DFT results

r²SCAN+rVV10+SOC run on ordered PbS₀.₂₅Se₀.₇₅ (space group Pmm2) finished: energy of formation = -0.6 eV per atom
DFT (LDA) run on Mg₆GeO₈ (space group Fm3̄m) (remark: doubtful: it includes the strain energy of another functional's geometry) finished: energy of formation = -2.9 eV per atom
DFT (r2SCAN) run on ordered Cd₀.₂Hg₀.₈Se₀.₄Te₀.₆ (space group I4̄m2) finished: energy of formation = -0.3 eV per atom
DFT (r2SCAN) run on AgPt₅ (space group Cmmm) finished: energy of formation = 0.0 eV per atom
TM run on AuIn3 (space group Pmmn) (remark: doubtful: it includes the strain energy of another functional's geometry) finished: energy of formation = -0.1 eV per atom
DFT (r2SCAN) run on Ir₄MnCa₂P₃ (space group P4̄m2) (remark: not the ground state) finished: energy of formation = -0.8 eV per atom
r²SCAN+SOC run on Sn₂Pd₃Ca₂ (space group R3m) (remark: doubtful: it includes the strain energy of another functional's geometry) finished: energy of formation = -0.7 eV per atom
PET-MAD-S 1.6 (machine-learned potential) run on BaPd2Sn2 (space group P4/nmm) finished: energy of formation = -0.8 eV per atom